DFT results

the gas-phase reaction Ti(C5Me5)Br3 → Ti(C5Me5)Br2 + Br was studied in a collision-limit estimate on ωB97M(2)//PBE0-D3(BJ) (remark: not checked against measurements; the functionals disagree widely), where its maximum possible log10 k∞ at 200 °C, k∞ in s⁻¹ equals -18.3, its maximum possible log10 k∞ at 300 °C, k∞ in s⁻¹ equals -12.1 and its maximum possible log10 k∞ at 400 °C, k∞ in s⁻¹ equals -7.8.
the gas-phase reaction [Ta(OMe)5]2 → 2 Ta(OMe)5 was studied in a collision-limit estimate on ωB97M-V//PBE0-D3(BJ) (remark: not checked against measurements), where its maximum possible log10 k∞ at 200 °C, k∞ in s⁻¹ equals 4.0, its maximum possible log10 k∞ at 300 °C, k∞ in s⁻¹ equals 7.0 and its maximum possible log10 k∞ at 400 °C, k∞ in s⁻¹ equals 9.1.